With optB86b-vdW, we obtain for VPdNi (space group P-6m2) an electronic DOS in a window of about ±0.2 eV centered on the Fermi energy of 0.821 states/eV per atom and a Fermi-surface average of v_F of 3.690 10⁵ m/s.
Calculations on hexagonal AgAlO2 (silver aluminate) (space group P63/mmc) with PET-OMAD-S+D3(BJ) (machine-learned potential) yield a κ_l,avg (300 K) of 47.43 W/mK, a κ_L (⊥ c, 300 K) of 52.51 W/mK, a lattice thermal conductivity in the c direction at 300 K of 37.26 W/mK and a κ_l,avg (300 K, no isotope scattering) of 48.02 W/mK.
Calculations on WTe2O8 (space group P-3m1) with rVV10 yield an electronic DOS in a window of about ±0.4 eV centered on the Fermi energy of 0.272 states/eV per atom.
Calculations on V3Cu2 (space group I4/mmm) with vdW-DF3-opt1 yield a volume per atom of 12.4 A^3/atom.
With HSE06 hybrid DFT, we obtain for MAX-phase Hf2AlC a lowest zone-centre optic mode frequency (negative when imaginary) of 54.31 cm⁻¹.
Calculations on hexagonal W2GaC (space group P63/mmc) (at 6 GPa) with AM05 yield a volume per atom of 12.6 A^3/atom.
With SevenNet-0 (machine-learned potential), we obtain for NaIrTe2 (space group P-3m1) a K_0 of 49 GPa.
Calculations on hexagonal LiCaAs (space group P63/mmc) with HSE06 hybrid DFT yield a calculated lowest direct band-gap energy E_dir of 2.202 eV.